We ran HSE06 on ZrO<sub>2</sub>:Zn,Mo (3.12 and 3.12 cat%, respectively) in the monoclinic P21/c phase (fully relaxed Zr<sub>30</sub>ZnMoO<sub>64</sub> supercell, one special quasi-random structure) (remark: not checked against measurements) and found that its calculated band gap (counting any defect levels) is 3.20 eV.
We ran PBEsol ΔSCF on r2SCAN+rVV10 geometries on a Cl atom (bonded to Si of the surface) of reacted BCl3 (split into BCl2F (with F from the slab, with no bond to the surface) and Cl (on Si)) on 2×1-reconstructed Si(100) slab with both atoms of every dimer singly F-terminated (areal coverage of 0.85 per square nanometer) (remark: its lab check passed, but had no case like this; other products may be lower) and found that its core-level Cl 2p3/2 binding energy (from the vacuum level of the adsorbate-free surface, calibrated to one measured line) is 205.10 eV.
We ran r2SCAN-D4//ωB97X-D3(BJ) on the gas-phase dissociation AsH(tBu) → As(tBu) + H (remark: not checked against measurements) and found that its bond dissociation energy at 0 K is 2.91 eV.
When the isolated neutral Al–Ag diatomic system (lowest state found, repulsive part of V(R), classical collision of moving Ag with stationary Al, lab-frame projectile energy) is calculated with scalar-relativistic r2SCAN (remark: not checked against measurements), the nuclear stopping cross section (at 500 eV) is 584 eV Å², the nuclear stopping cross section (at 1499 eV) is 1080 eV Å², the nuclear stopping cross section (at 4998 eV) is 1790 eV Å² and the nuclear stopping cross section (at 14994 eV) is 2570 eV Å².
When the (F<sub>C</sub> + Va<sub>Si</sub>) complex in 4H-SiC (4H structure, spin-1 center with net charge +1, h site of the Si sublattice and k site of the C sublattice, roughly Cs symmetry) is calculated with PBEsol on HSE06 geometries, the net spin on all the C atoms is 1.82 electrons, the net spin on all the F atoms is 0.01 electrons and the net spin on all the Si atoms is 0.18 electrons.
When gaseous BiCl (name: bismuth monochloride) is calculated with ωB97M-V//ωB97X-D3(BJ), the Bi 6p share of the orbital emptied by vertical ionization is 88 %, the Cl 3p share of the orbital emptied by vertical ionization is 10 % and the root-mean-square radius of the orbital emptied by vertical ionization is 1.8 Å.
When interstitial H near the interfaces of the HfO<sub>2</sub>/SiO<sub>2</sub> stack on Si(110) (2.7 Å into the amorphous SiO2 from interface 4, the lower (110) face of Si against SiO2, bonded to 1 O at charge +1, bonded to 1 H at charge -1) is calculated with r2SCAN (remark: one site in one model; the defect moves or rebonds away from this site; its depth differs with its charge; the same calculation in HSE06 missed its lab check), the effective correlation energy U (charge 0) is 0.13 eV.
We ran ωB97X-D3(BJ) on gaseous Nb(SiHCl2)F4 and found that its dipole moment is 0.94 D.
We ran HSE06 on C on O's site in monoclinic ZrO2 in P21/c (charge -1, spin 1/2, on the O site with 4 Zr at a mean 2.21 Å, about C1 symmetry, nucleus: Zr with 6 O at 2.10 to 2.25 Å and 1 C at 2.24 Å, 2.24 Å from the atom with the most spin) (remark: this charge is never the stable one) and found that its quadrupole coupling eQVzz/h of ⁹¹Zr is 32.1 MHz, its field-gradient asymmetry η is 0.77, its net spin on the atom (in its Voronoi cell) is -0.002 electrons, its net s spin on the atom (in its PAW sphere) is -0.002 electrons, its net p spin on the atom (in its PAW sphere) is -0.001 electrons and its net d spin on the atom (in its PAW sphere) is -0.005 electrons.
We ran r2SCAN on an O atom (bonded to 2 In and 1 Ga; 3.55 Å from the defect) at interstitial H (charge +1; as a hydroxyl; nearest metals Ga at 2.5 Å, Ga at 2.5 Å, In at 2.6 Å, Ga at 2.7 Å and In at 3.1 Å) in amorphous 2:2:1 indium-gallium-zinc oxide (remark: not checked against measurements; a learned potential made the glass; without the cell's charged background, about 0.2 eV higher per unit of positive charge; with the core hole its sign may differ) and found that its initial-state O 1s binding-energy shift (relative to its element's mean in the defect-free film) is 0.30 eV and its initial-state O 1s binding-energy shift (relative to the same atom without the defect) is -0.10 eV.
When gaseous AlH3(py)⁺ (doublet, cation of: trihydrido(pyridine)aluminium) is calculated with ωB97X-D3(BJ), the zero-point energy is 3.012 eV.
When an O atom (bonded to 2 In and 2 Zn; 3.42 Å from the defect) at interstitial H (charge -1; as a hydroxyl; nearest metals Zn at 2.6 Å, In at 2.7 Å, In at 2.7 Å, Zn at 2.9 Å and In at 2.9 Å) in amorphous In-Ga-Zn oxide (In:Ga:Zn = 2:1:2) is calculated with r2SCAN (remark: not checked against measurements; a learned potential made the glass; it may ionize in a larger cell; metals trap two of the electrons, and in HSE06 such forms are almost never as stable as charge +1; without the cell's charged background, about 0.2 eV higher per unit of positive charge; with the core hole its sign may differ), the initial-state O 1s binding-energy shift (relative to its element's mean in the defect-free film) is 0.12 eV and the initial-state O 1s binding-energy shift (relative to the same atom without the defect) is -0.01 eV.
When the band of the bend of CH bonded to two C and Hf (mixed with the C-C stretch of CH bonded to two C and Hf; the 2nd highest in wavenumber of 5 such; 2 modes per cell) at the reacting site before the step O-H* + O-Hf(C5H5)(NMe2)2* → (O)2Hf(C5H5)(NMe2)* + HNMe2 (earlier: HfCp(NMe2)3 binds at O-H and loses NMe2 as HNMe2) on a-SiO<sub>2</sub> (4.1 OH/nm²) (simulation cell of 1.5 nm²) is calculated with rev-vdW-DF2 (remark: such values missed their lab check in r2SCAN+rVV10; one small patch, and a learned potential made the glass), the harmonic wavenumber (intensity-weighted mean) is 1055 cm-1.
We ran optB88-vdW//rev-vdW-DF2 on the reaction Ru(cymene)(chd)* → Ru(cyclo[C(C(CH3)2)CHCHC(CH3)CHCH])(chd)* + H* on Ru(10-11) (chd: 1,3-cyclohexadiene, cymene: p-cymene) (remark: the same calculation in rev-vdW-DF2 missed its lab check) and found that its activation barrier from the adsorbed reactant is 0.40 eV and its energy of the transition state relative to the gas-phase reactant is -1.54 eV.
When the reaction HfCl4 → HfCl3* + Cl* (dissociative adsorption) on bare rutile TiO2(110) (surface supercell of 1.15 nm²) is calculated with HSE06-D3(BJ)//r2SCAN+rVV10 (remark: r2SCAN+rVV10 missed its lab check on barriers; sensitive to the slab's thickness), the activation barrier (from the adsorbed state) is 0.36 eV, the transition-state energy (relative to the separated reactants) is -2.16 eV, the reverse barrier is 0.02 eV and the overall barrier (largest rise from any state to a later one) is 0.36 eV.
We ran HSE06 on Au on Si's site in Si2ON2 in Cmc21 (remark: spin-orbit coupling matters here, and is left out; less sure for a partly filled d or f shell; the host's gap may be too narrow) and found that its transition level above valence band (+1/0) is 0.38 eV, its transition level below conduction band (+1/0) is 6.22 eV, its transition level above valence band (0/-1) is 1.77 eV, its transition level below conduction band (0/-1) is 4.82 eV, its transition level above valence band (-1/-2) is 3.23 eV and its transition level below conduction band (-1/-2) is 3.36 eV.
We ran ωB97M-V//ωB97X-D3(BJ) on gaseous GeMe3(CH2tBu) (name: trimethyl(neopentyl)germane) (remark: not checked against measurements) and found that its vertical ionization energy is 9.45 eV and its adiabatic ionization energy is 8.44 eV.
When wurtzite GaN with Sc on 50% of the cation sites ((0001) film at -2% biaxial strain, one quasi-random Ga24Sc24N48 cell, uniform polarization reversal through the layered hexagonal structure) is calculated with r2SCAN (remark: the same calculation in r2SCAN+rVV10 missed its lab check; real films switch at far lower fields), the intrinsic coercive field from the path's steepest slope (forward) is 23.6 MV/cm and the intrinsic coercive field from the path's steepest slope (backward) is 23.3 MV/cm.
When the reaction [C5H7O2]* + Hf(NMe2)4 → NMe2* + [C5H7O2]Hf(NMe2)3* (Hf(NMe2)4 = tetrakis(dimethylamido)hafnium) at a full inhibitor layer of acetylacetone (enol) (bound by Hacac + OH* → C5H7O2* + H2O; 3.6 per nm²), less one molecule per cell, on amorphous Al<sub>2</sub>O<sub>3</sub> surface with an OH density of 7.2 nm⁻² (lateral cell area 1.11 nm², under 10 Pa of gas) is calculated with transition-state theory on HSE06-D3(BJ)//r2SCAN+rVV10 (remark: not checked against measurements; an unconfirmed saddle; one patch of a glass that a learned potential made; the slab has a lower form; with estimated vibrations), the log10 of the rate constant of the reaction from the adsorbed state in s⁻¹ (250 °C) is -17.7.
When Sn on Zn's site in wurtzite ZnO in P63mc (charge +2, no free-carrier scattering, 1e20 defects/cm³, 300 K, relaxation-time approximation) is calculated with PBEsol (partly with r2SCAN force constants) + T-matrix and Boltzmann transport (remark: the same calculation in r2SCAN missed its lab check on dopants that give free carriers; the defect's scattering is probably a little low; the change in the bonds probably reaches beyond the atoms calculated), the phonon frequency (below which 50% of the heat is carried) is 1.8 THz and the phonon mean free path (below which 50% of the heat is carried) is 110 nm.
We ran r2SCAN on a near-interface Ga dangling bond backed by three N, SiO<sub>2</sub> on the polar faces of GaN (0.7 Å into the GaN from interface 1, the Ga face, (0001), of GaN against SiO2, total charge 0, reaction: Ga-H → bare Ga + H on a nearby anion) (remark: one path at one site in one model; not checked against measurements) and found that its forward barrier is 1.69 eV.
When gaseous TaF5(OH2)⁺ (doublet, rearranged, cation of: aquapentafluorotantalum) is calculated with ωB97X-D3(BJ), the Hirshfeld charge on the Ta atom is 1.16 e, the least positive Hirshfeld charge on one F atom is -0.15 e, the most positive Hirshfeld charge on one F atom is -0.12 e, the Hirshfeld spin population on the Ta atom is 0.00 and the Hirshfeld spin population on each F atom is 0.00.
When a Ta<sub>W</sub> center in 2H-WS<sub>2</sub> in P6<sub>3</sub>/mmc, #194 is calculated with DD-RSH-CAM (remark: spin-orbit coupling matters here, and is left out; may be too deep; less sure for a partly filled d or f shell; this method missed its lab check), the transition level above valence band (0/-1) is 0.17 eV and the transition level below conduction band (0/-1) is 1.45 eV.
We ran r2SCAN+rVV10 on the reaction Si-Si + H2O → Si-OH + H-Si of one molecule with one Si-Si bond in SiOₓ (amorphous, x = 1.75, cell formula Si<sub>40</sub>O<sub>70</sub>) (at one 2.35 Å bond picked for a low product and as typical, with the attacked Si bonded to 3 O and 1 Si, and the leaving Si to 3 O and 1 Si at angles of 102°, 103° and 132° to the bond, with the molecule beside it, before it reacts) (remark: the glass is a bond-switching model) and found that its distance from the attacked Si to the leaving Si is 2.34 Å, its distance from the attacked Si to the molecule's O is 3.33 Å, its distance from the molecule's O to the transferred H is 0.97 Å and its distance from the leaving Si to the transferred H is 3.36 Å.